DFT results

| Formula | Space group | Method | Remark | net magnetization [μB per atom] |
|---|---|---|---|---|
| Ag2Al2Se3S | C2 | r2SCAN | - | 0.00 |
| tristrontium aluminate (Sr3Al2O6) | P1 | r2SCAN | - | 0.00 |
| Fe15RuPt40 | P1 | r2SCAN | - | 1.19 |
| Ba2AuZn3 | Cm | r2SCAN | - | 0.00 |
| Mg2HfO4 | P4_122 | HSE06 | - | 0.00 |
| Sc2AsTe | R-3m | r²SCAN+rVV10 | - | 0.00 |
| Ho3Cu3Sb4 | I-43d | r2SCAN | 4f moments left out | 0.00 |
| Hg2OI | C2/c | r2SCAN | - | 0.00 |
| Fe7Al3 | C2/m | r2SCAN | - | 1.72 |
| AlB2-type niobium diboride | - | PBEsol | - | 0.00 |
| Ti2Cu | I4/mmm | r2SCAN | - | 0.00 |
| BaZnS2 | Pnma | r2SCAN | - | 0.00 |